Hf3P (space group Cmcm), (010) surface plane, film thickness 5.1 Å / r2SCAN+SOC / density of states within about 0.2 eV of the Fermi level: 1.130 states/eV per atom
AlGa2Zr6 (space group P-62m), (10-10) surface plane, film thickness 13.0 Å / r2SCAN / density of states within about 0.2 eV of the Fermi level: 1.347 states/eV per atom
AlNiCo2 (space group I-4m2), (100) surface plane, film thickness 5.4 Å / PBEsol / density of states within about 0.2 eV of the Fermi level: 1.262 states/eV per atom / spin polarisation near the Fermi level: -66.66 % / largest spin moment on one atom: 1.723 μB
SnV2 (space group I4/mmm), (100) surface plane, film thickness 4.8 Å / LDA / density of states within about 0.2 eV of the Fermi level: 1.210 states/eV per atom